DFT results

ordered Ga0.25Al0.75P (#215), Re-on-Ga substitution, an ordered alloy | HSE06 | distance from the Re atom to its nearest neighbour, P (charge -1): 2.31 Å | displacement of the Re atom from the lattice site (charge -1): 0.07 Å
InAlP2 (P-4m2), Re on In's site | r2SCAN | distance from the Re atom to its nearest neighbour, P (charge -1): 2.33 Å | displacement of the Re atom from the lattice site (charge -1): 0.02 Å